V at the Σ5 (210)[001] symmetric tilt grain boundary in fcc Cu, one solute atom per 0.86 nm² by DFT (PBEsol) (remark: the same calculation in r2SCAN missed its lab check) -> min E_seg vs. substitutional solute in bulk Cu (E_seg < 0: segregation favored) -0.19 eV
Re at the coincidence heterointerface of Cu(111) on Si-terminated 3C-SiC(111), substituting for Cu 1.0 Å from the interface plane, one solute atom per 0.72 nm², matched at 13:9 surface cells, rotated by 13.9°, SiC strained by -1.4% and -1.4% by r2SCAN meta-GGA (remark: not checked against measurements; an idealized interface, with no sites tried inside the SiC) -> ΔE_seg (bulk Cu substitutional reference, negative = exothermic segregation) -1.15 eV